Calculated properties

hydroxylated (1-102) surface of α-Al2O3 at OH coverages of 4.1 nm⁻² (terminal) and 4.1 nm⁻² (bridging), band of the bend of OH bonded to three Al (the higher in wavenumber of 2 such; 3 modes per cell) at the reacting site before the step O-H* + SiMe3(NMe2) → O-SiMe3* + HNMe2, simulation cell of 1.2 nm² by rev-vdW-DF2 (remark: such values missed their lab check in r2SCAN+rVV10) => intensity-weighted mean harmonic frequency 1230 cm^-1
ZrO2 in P2_1/c, #14, shear along [001] on (110) with the remaining stresses relaxed, baddeleyite cell with a < b < c and β = 99° by DFT (r2SCAN) => shear force per unit deformed area at 1.4% shear strain 1.12 GPa, shear force per unit deformed area at 3.5% shear strain 2.81 GPa, shear force per unit deformed area at 7% shear strain 5.57 GPa, shear force per unit deformed area at 8.8% shear strain 6.89 GPa, shear force per unit deformed area at 10.5% shear strain 8.15 GPa, shear force per unit deformed area at 12.2% shear strain 9.27 GPa
gas-phase formation of Mo(OH)4 and HCl from Mo(OH)3Cl and H2O by protonolysis by collision-limit rate theory on PBE0-D3(BJ)//ωB97X-D3(BJ) (remark: the same calculation in ωB97M-V missed its lab check on rates; no saddle was found, and the real rate may be far lower) => log10 of an upper bound on the high-pressure-limit rate coefficient in cm³ molecule⁻¹ s⁻¹ at 100 °C -19.4, log10 of an upper bound on the high-pressure-limit rate coefficient in cm³ molecule⁻¹ s⁻¹ at 200 °C -17.1, log10 of an upper bound on the high-pressure-limit rate coefficient in cm³ molecule⁻¹ s⁻¹ at 300 °C -15.6, log10 of an upper bound on the high-pressure-limit rate coefficient in cm³ molecule⁻¹ s⁻¹ at 400 °C -14.5
amorphous ZrO2 on an amorphous Al2O3 substrate, O atom (bonded to 1 Al at 1.82 Å and 2 Zr at 2.09 to 2.11 Å; 0.2 Å from the defect's centre; at the interface) at an O vacancy (charge +1; spin moment 1 μB; 0.1 Å into the amorphous Al2O3 from the interface) in a stack by r2SCAN ΔSCF on HSE06 geometries (remark: atoms' shifts narrowly missed their lab check; one small model of the interface; the mean of any spin-split line; atoms move off their sites; the defect has rebonded away from its first site) => XPS binding-energy shift of O 1s from the same atom's defect-free value 1.31 eV
hydroxylated wz-ZnO(0001) (5.6 μ-OH nm⁻²), surface Zn atom (bonded to 4 O, and to I of the adsorbate; 1.1 Å below the adsorbate-free surface's top heavy atom) beside the adsorbed product of the step O-H* + SnI4 → O-SnI3* + HI, surface coverage 0.92 nm⁻² by HSE06 ΔSCF on r2SCAN+rVV10 geometries (remark: its lab check passed, but had no case like this; the slab has an unscreened polarization field; the slab's own field lowers the top's lines by roughly 0.2 eV against the substrate's; the product may have lower forms) => Zn 2p3/2 binding energy shift relative to the substrate peak 0.46 eV
one F atom on free-standing graphene with a divacancy rebuilt as three pentagons and three heptagons by transition-state theory on HSE06-D3(BJ) on r2SCAN+rVV10 geometries (remark: not checked against measurements; bonds of the sheet break open; the atom probably desorbs more easily than it passes; rough, by a factor of ten or more; no tunnelling) => log₁₀ of the rate in s⁻¹ of crossing the membrane's permeation barrier from the landing site (T = 25 °C) -60.4, log₁₀ of the rate in s⁻¹ of crossing the membrane's permeation barrier from the landing site (T = 400 °C) -19.8
reaction Co(Me-amd)2(g) + 8 N2O(g) → Co(s) + 4 CO2(g) + 4 HCN(g) + 7 H2(g) + 8 N2(g), Me-amd: N,N'-dimethylacetamidinate by r2SCAN+rVV10//rev-vdW-DF2 (remark: this method missed its lab check, putting depositions too far uphill) => reaction energy from total electronic energies -11.38 eV, ΔG at 200 °C with each gas at 1 bar -22.48 eV, ΔG at 300 °C with each gas at 1 bar -24.37 eV, ΔG at 400 °C with each gas at 1 bar -26.29 eV
the reaction Hf(NH2)(Cp)* + H* → Hf(NH2)* + CpH* on Hf/N-terminated HfN(100) by rev-vdW-DF2 (remark: this method missed its lab check; close to its periodic image, so may depend on the cell's size; a lower minimum lies just before the saddle; only an estimate, as no saddle converged) => reaction barrier referenced to the separately adsorbed reactants 2.18 eV
Mo(110)-(2×1)-O with O in threefold hollows at half-monolayer coverage, band of the antisymmetric Mo-N stretch of NH2 bonded to two Mo (one mode per cell) at the reacting site after the step NH3 → NH2* + H* (NH3 dissociates at a bond to H), simulation cell of 1.1 nm² by rev-vdW-DF2 (remark: the product may have lower forms) => mean bond length ⟨r⟩ of the stretching bonds 2.170 Å
unsupported orthorhombic TiO2(001) film (α-PbO2 type, Pbcn, 6 cation layers), Miller indices referred to a 4.5 × 5.5 × 4.9 Å cell, 2×1 surface cell, 5 H2O adsorbed per 50 Å² cell on each surface by r2SCAN on r2SCAN+rVV10 geometries (remark: the same calculation in r2SCAN+rVV10 missed its lab check) => surface energy (mean of both faces, relative to the crystal and free H2O at 0 K) -0.48 J m⁻², average adsorption energy E_ads per H2O molecule, referenced to the clean slab (negative if favourable) -1.110 eV
Ta4N3 in I4/mmm, Mn on N's site, vacancy-ordered rock-salt structure, the lowest of the inequivalent sites by DFT (r2SCAN) (remark: not checked against measurements; the ideal crystal is unstable in this method) => dissolution energy of Mn with bulk Mn and N2 as reference states 6.77 eV
ferroelectric orthorhombic HfO2, substitutional nitrogen on the oxygen site (N_O), oxygen site having 4 hafnium neighbours, mean distance 2.18 Å, excess of spin-up over spin-down worth 0 μB at charge +5 and 1 μB at charge +4, charge +5 relaxed to a metastable form by HISS (remark: it has rearranged away from the named sites; one charge is never the lowest (negative U); an unsure charge correction; a lower structure may be missing; such values missed their lab check) => E_rel (q = +5, from the q = +4 geometry) 1.44 eV, Huang–Rhys factor S for relaxation in charge state +5 from the geometry of charge state +4 41, effective phonon energy ħΩ in charge state +5, along the +5/+4 configuration coordinate 30 meV, E_rel (q = +4, from the q = +5 geometry) 1.59 eV, Huang–Rhys factor S for relaxation in charge state +4 from the geometry of charge state +5 44, effective phonon energy ħΩ in charge state +4, along the +5/+4 configuration coordinate 32 meV